Computed values

gas-phase dissociative electron attachment e⁻ + GeMe2Br2 → GeMeBr2 + CH3⁻ by r²SCAN-D4//ωB97X-D3(BJ) (remark: not checked against measurements) -> thermochemical threshold energy at 0 K 3.13 eV
gas-phase reaction Ta(NEt)Et3 → Ta(NEt)Et2 + Et by PBE0-D3(BJ) -> bond dissociation enthalpy at 298 K 299.7 kJ/mol, reaction entropy at 298 K and 1 bar 174 J/(mol K)
β-Si3N4(0001) surface with OH and NH densities of 6.0 and 6.0 nm⁻², respectively, reaction O-[C3H9Si]* + MoCl5 → O-MoCl4* + [C3H9Si]Cl at a full inhibitor layer of (dimethylamino)trimethylsilane (bound by SiMe3(NMe2) + H* → SiC3H9* + C2H7N; 2.0 per nm²), less one molecule per cell,, A = 1.50 nm² per cell by rev-vdW-DF2//r²SCAN+rVV10 (remark: not checked against measurements; the slab has a lower form) -> reaction energy (from the separated reactants to the adsorbed products) -0.26 eV, reaction energy (from the separated reactants to the separated products) 0.15 eV
the gas-phase reaction Mo(EtCp)2H2 + H2 → Mo(EtCp)H3 + EtCpH by PBE0-D3(BJ) -> magnitude of the transition state's imaginary frequency 1746 cm-1, H-H distance in the transition state (breaking bond) 1.134 Å, Mo-C distance in the transition state (breaking bond) 3.038 Å, C-H distance in the transition state (forming bond) 1.332 Å, Mo-H distance in the transition state (forming bond) 1.793 Å